DFT results

BaNi2Al (P21/m) | r2SCAN | E_f -0.32 eV/atom